DFT results

HSE06 on r2SCAN geometries predicts that an O atom (bonded to 2 Ga and 1 Zn; 3.97 Å from the defect) at an O vacancy (charge 0; the missing O was bonded to 3 Ga; nearest metals Ga at 1.4 Å, Ga at 1.5 Å, Ga at 2.8 Å, Ga at 3.4 Å and Ga at 3.6 Å) in amorphous gallium-zinc oxide (2:1 Ga:Zn) (remark: such values missed their lab check; a learned potential made the glass; includes a lasting rearrangement of the glass) has a quadrupole coupling C_Q of ¹⁷O of 5.16 MHz.

HSE06 on r2SCAN geometries gives an O atom (bonded to 4 Zn; 3.08 Å from the defect) at an O vacancy holding two H (charge 0; as two H on metals; the missing O was bonded to 1 Ga and 3 Zn; nearest metals Zn at 1.6 Å, Ga at 2.0 Å, Zn at 2.2 Å, Zn at 2.3 Å and Ga at 3.3 Å) in amorphous gallium-zinc oxide (1:5 Ga:Zn) (remark: such values missed their lab check; a learned potential made the glass) a quadrupole coupling C_Q of ¹⁷O of -2.03 MHz.

HSE06 on r2SCAN geometries predicts that an O atom (bonded to 1 Ga and 2 Zn; 3.67 Å from the defect) at an O vacancy (charge +2; the missing O was bonded to 4 Zn; nearest metals Zn at 1.8 Å, Zn at 2.1 Å, Zn at 2.4 Å, Zn at 2.5 Å and Ga at 3.0 Å) in amorphous gallium-zinc oxide (1:1 Ga:Zn) (remark: such values missed their lab check; a learned potential made the glass) has a quadrupole coupling C_Q of ¹⁷O of 3.78 MHz.

LAK on r2SCAN geometries predicts that an O atom (bonded to 2 In and 2 Ga; 2.40 Å from the defect) at an O vacancy holding one H (charge -1; as H on metal; the missing O was bonded to 1 In and 2 Ga; nearest metals Ga at 1.8 Å, Ga at 2.0 Å, In at 2.4 Å, Ga at 2.8 Å and In at 3.1 Å) in amorphous indium-gallium oxide (2:1 In:Ga) (remark: such values missed their lab check; a learned potential made the glass; it may ionize in a larger cell; metals trap two of the electrons, and in HSE06 such forms are almost never as stable as charge +1) has a quadrupole coupling C_Q of ¹⁷O of 1.56 MHz.

DFT (r2SCAN) gives an O atom (bonded to 1 Ga and 3 Zn; 3.04 Å from the defect) at interstitial H (charge -1; as H on metal; nearest metals Zn at 1.6 Å, Zn at 1.7 Å, Zn at 2.0 Å, Zn at 2.7 Å and Zn at 3.4 Å) in amorphous gallium-zinc oxide (1:2 Ga:Zn) (remark: such values missed their lab check; a learned potential made the glass; usually not the lowest form at this charge) a quadrupole coupling C_Q of ¹⁷O of -3.47 MHz and a field-gradient asymmetry η of 0.80.

LAK on r2SCAN geometries predicts that an O atom (bonded to 3 In and 1 Zn; 3.95 Å from the defect) at an O vacancy holding one H (charge -1; as H on metal; the missing O was bonded to 4 In; nearest metals In at 1.9 Å, In at 2.0 Å, In at 2.3 Å, In at 2.9 Å and Zn at 3.7 Å) in amorphous In-Zn oxide (In:Zn = 5:1) (remark: such values missed their lab check; a learned potential made the glass; it may ionize in a larger cell; metals trap two of the electrons, and in HSE06 such forms are almost never as stable as charge +1) has a quadrupole coupling C_Q of ¹⁷O of 1.78 MHz.

DFT (r2SCAN) predicts that an O atom (bonded to 3 In and 1 Zn; 3.25 Å from the defect) at interstitial H (charge +1; as a hydroxyl; nearest metals Zn at 2.4 Å, Zn at 2.5 Å, In at 2.6 Å, Zn at 2.6 Å and Zn at 3.0 Å) in amorphous indium-zinc oxide (2:1 In:Zn) (remark: such values missed their lab check; a learned potential made the glass) has a quadrupole coupling C_Q of ¹⁷O of 1.58 MHz and a field-gradient asymmetry η of 0.35.

LAK on r2SCAN geometries gives an O atom (bonded to 2 Ga and 1 Zn; 3.14 Å from the defect) at interstitial H (charge -1; as a hydroxyl; nearest metals Ga at 2.4 Å, Ga at 2.5 Å, Zn at 2.8 Å, Ga at 2.9 Å and Ga at 3.0 Å) in amorphous gallium-zinc oxide (5:1 Ga:Zn) (remark: such values missed their lab check; a learned potential made the glass; metals trap two of the electrons; includes a lasting rearrangement of the glass) a quadrupole coupling C_Q of ¹⁷O of 5.07 MHz.

DFT (r2SCAN) predicts that an O atom (bonded to 2 Ga and 1 Zn; 3.78 Å from the defect) at an O vacancy holding two H (charge +2; as one H on metal and a hydroxyl; the missing O was bonded to 1 In, 1 Ga and 1 Zn; nearest metals Ga at 2.0 Å, In at 2.2 Å, Zn at 2.2 Å, Ga at 3.2 Å and Ga at 3.8 Å) in amorphous indium gallium zinc oxide with an atomic ratio of In:Ga:Zn = 1:4:1 (remark: such values missed their lab check; a learned potential made the glass; the sign means little, as η is near 1) has a quadrupole coupling C_Q of ¹⁷O of 5.43 MHz and a field-gradient asymmetry η of 0.93.

HSE06 on r2SCAN geometries gives an O atom (bonded to 4 In; 3.38 Å from the defect) at interstitial H (charge +1; as a hydroxyl; nearest metals In at 2.4 Å, In at 2.4 Å, In at 2.8 Å, In at 2.9 Å and In at 2.9 Å) in amorphous indium-gallium oxide (3:1 In:Ga) (remark: such values missed their lab check; a learned potential made the glass) a quadrupole coupling C_Q of ¹⁷O of -1.81 MHz.

LAK on r2SCAN geometries predicts that an O atom (bonded to 3 Ga; 3.20 Å from the defect) at interstitial H (charge -1; as a hydroxyl; nearest metals Ga at 2.5 Å, Ga at 2.5 Å, Ga at 2.5 Å, Ga at 2.6 Å and In at 2.8 Å) in amorphous In-Ga oxide (In:Ga = 1:2) (remark: such values missed their lab check; a learned potential made the glass; metals trap two of the electrons, and in HSE06 such forms are almost never as stable as charge +1; includes a lasting rearrangement of the glass) has a quadrupole coupling C_Q of ¹⁷O of 6.71 MHz.

LAK on r2SCAN geometries predicts that an O atom (neighbours Ga at 1.87 Å (which has 4 O), Ga at 1.90 Å (5 O), Ga at 1.96 Å (4 O); 2.37 Å from the defect) at interstitial H (charge -1; as H on metal; nearest metals Ga at 1.7 Å, Ga at 1.9 Å, Ga at 2.8 Å, Ga at 3.2 Å and Ga at 3.3 Å) in amorphous Ga2O3 (remark: such values missed their lab check; a learned potential made the glass; usually not the lowest form at this charge) has a quadrupole coupling C_Q of ¹⁷O of 4.06 MHz and a field-gradient asymmetry η of 0.45.

HSE06 on r2SCAN geometries gives an O atom (bonded to 1 In and 2 Ga; 2.67 Å from the defect) (the lower in coupling of 2 such) at interstitial H (charge +1; as a hydroxyl; nearest metals Ga at 2.4 Å, Ga at 2.5 Å, In at 2.5 Å, Ga at 2.7 Å and Ga at 3.3 Å) in amorphous indium-gallium oxide (1:5 In:Ga) (remark: such values missed their lab check; a learned potential made the glass) a quadrupole coupling C_Q of ¹⁷O of 6.17 MHz.

HSE06 on r2SCAN geometries predicts that an O atom (bonded to 4 In; 3.68 Å from the defect) at interstitial H (charge -1; as a hydroxyl; nearest metals In at 2.5 Å, In at 2.6 Å, In at 2.8 Å, In at 2.9 Å and In at 3.3 Å) in amorphous In2O3 (remark: such values missed their lab check; a learned potential made the glass; it may ionize in a larger cell; metals trap two of the electrons, and in HSE06 such forms are almost never as stable as charge +1; the sign means little, as η is near 1) has a quadrupole coupling C_Q of ¹⁷O of -1.04 MHz.

HSE06 on r2SCAN geometries predicts that an O atom (bonded to 1 In and 3 Zn; 3.48 Å from the defect) at interstitial H (charge +1; as a hydroxyl; nearest metals Zn at 2.2 Å, Zn at 2.4 Å, Zn at 2.4 Å, Zn at 2.5 Å and Zn at 3.2 Å) in amorphous indium gallium zinc oxide with an atomic ratio of In:Ga:Zn = 2:1:3 (remark: such values missed their lab check; a learned potential made the glass; includes a lasting rearrangement of the glass) has a quadrupole coupling C_Q of ¹⁷O of -3.38 MHz.

LAK on r2SCAN geometries gives an O atom (bonded to 2 Ga and 1 Zn; 2.84 Å from the defect) at an O vacancy with one H 3.8 Å away (charge -1; as H on metal; the missing O was bonded to 3 Ga; the metals nearest to the vacant site are Ga at 1.4 Å, In at 2.1 Å, Zn at 2.4 Å, Ga at 3.3 Å and Ga at 3.4 Å) in amorphous In-Ga-Zn oxide (In:Ga:Zn = 1:3:2) (remark: such values missed their lab check; a learned potential made the glass; metals trap two of the electrons, and in HSE06 such forms are almost never as stable as charge +1) a quadrupole coupling C_Q of ¹⁷O of 4.91 MHz.

LAK on r2SCAN geometries predicts that an O atom (bonded to 2 Ga and 1 Zn at 1.83 to 2.04 Å) in amorphous indium gallium zinc oxide with an atomic ratio of In:Ga:Zn = 3:2:1 (sample 7, generated by quenching, no defect introduced) (remark: such values missed their lab check; a learned potential made the glass) has a quadrupole coupling C_Q of ¹⁷O of 5.25 MHz.

LAK on r2SCAN geometries gives an O atom (bonded to 2 In and 2 Ga at 1.88 to 2.39 Å) in amorphous In-Ga-Zn oxide (In:Ga:Zn = 2:3:1) (defect-free, quenched sample 8) (remark: such values missed their lab check; a learned potential made the glass) a quadrupole coupling C_Q of ¹⁷O of 2.80 MHz.

HSE06 on r2SCAN geometries gives an O atom (neighbours Zn at 1.96 Å (which has 4 O), Zn at 2.09 Å (4 O), Zn at 2.10 Å (4 O), In at 2.21 Å (5 O); 3.03 Å from the defect) at an O vacancy (charge +2; the missing O was bonded to 4 Zn; nearest metals Zn at 2.0 Å, Zn at 2.4 Å, Zn at 2.8 Å, Zn at 2.8 Å and Zn at 3.1 Å) in amorphous In-Zn oxide (In:Zn = 1:2) (remark: such values missed their lab check; a learned potential made the glass; includes a lasting rearrangement of the glass) a quadrupole coupling C_Q of ¹⁷O of 2.96 MHz and a field-gradient asymmetry η of 0.40.

DFT (r2SCAN) gives an O atom (bonded to 2 In and 2 Zn; 3.34 Å from the defect) at an O vacancy with one H 4.3 Å away (charge +1; as H on metal; the missing O was bonded to 3 Ga and 1 Zn; the metals nearest to the vacant site are Ga at 2.1 Å, Zn at 2.2 Å, Ga at 2.4 Å, Ga at 2.5 Å and Ga at 3.1 Å) in amorphous InGaZnO4 of low density (5.53 g/cm³) (remark: such values missed their lab check; a learned potential made the glass; the structure isn't a minimum in HSE06) a quadrupole coupling C_Q of ¹⁷O of 2.45 MHz and a field-gradient asymmetry η of 0.13.

LAK on r2SCAN geometries gives an O atom (bonded to 1 In and 3 Zn at 2.00 to 2.08 Å) in amorphous indium-zinc oxide (1:5 In:Zn) (sample 6, generated by quenching, no defect introduced) (remark: such values missed their lab check; a learned potential made the glass) a quadrupole coupling C_Q of ¹⁷O of -2.25 MHz.

HSE06 on r2SCAN geometries gives an O atom (bonded to 1 In, 1 Ga and 1 Zn; to 2 In and 1 Ga without the defect; 2.50 Å from the defect) at interstitial H (charge -1; as a hydroxyl; nearest metals Zn at 2.3 Å, Zn at 2.4 Å, In at 2.4 Å, Zn at 2.5 Å and Ga at 3.3 Å) in amorphous indium gallium zinc oxide with an atomic ratio of In:Ga:Zn = 2:1:2 (remark: such values missed their lab check; a learned potential made the glass; it may ionize in a larger cell; metals trap two of the electrons, and in HSE06 such forms are almost never as stable as charge +1) a quadrupole coupling C_Q of ¹⁷O of 4.74 MHz.

HSE06 on r2SCAN geometries gives an O atom (bonded to 2 In and 1 Ga; 3.05 Å from the defect) at an O vacancy (charge 0; the missing O was bonded to 1 In and 2 Ga; nearest metals Ga at 1.5 Å, In at 1.6 Å, Ga at 2.6 Å, Ga at 3.3 Å and In at 3.4 Å) in amorphous indium-gallium oxide (1:1 In:Ga) (remark: such values missed their lab check; a learned potential made the glass) a quadrupole coupling C_Q of ¹⁷O of 5.11 MHz.

HSE06 on r2SCAN geometries gives an O atom (bonded to 4 In; 2.63 Å from the defect) at interstitial H (charge +1; as a hydroxyl; nearest metals In at 2.8 Å, In at 2.9 Å, In at 2.9 Å, In at 3.0 Å and In at 3.0 Å) in amorphous indium gallium zinc oxide with an atomic ratio of In:Ga:Zn = 10:1:1 (remark: such values missed their lab check; a learned potential made the glass; includes a lasting rearrangement of the glass) a quadrupole coupling C_Q of ¹⁷O of 1.35 MHz.